Simulation summary

According to r2SCAN+rVV10, the reaction Si3H8(g) → Si2H5* + SiH3* (dissociative adsorption; Si2H5 goes to the Si adatom and SiH3 to the Si rest atom) at an adatom and the nearest rest atom (bare Si and bare Si) on clean Si(111)-2×2 with adatoms (1.54 nm² cell) (remark: so low a frequency is only rough) has a lower bound on the magnitude of the unstable-mode frequency at the transition state of 89 cm^-1.

At the r2SCAN+rVV10 level, the etch step (*O)SiF3 + HF(g) + NH3(g) → *OH + NH3(g) + SiF4(g) (HF breaking the last Si-O back bond, with NH3 as the proton's relay; once the site has reacted with 2 HF) on a-SiO$_2$ slab carrying 1.4 free OH per nm² of surface (Si site with initial Si-F bond lengths of 1.56, 1.57 and 1.58 Å and Si-O of 1.59 Å, cleavage of the 1.59 Å bond, 1.45 nm² surface cell) (remark: one patch of a glass that a learned potential made; one site of one small amorphous model; the saddle covers only a later part of the step; the surface is metastable, as it has a lower form; so low a frequency is only rough) shows a lower bound on the wavenumber of the unstable (imaginary) mode at the TS of 82 cm^-1.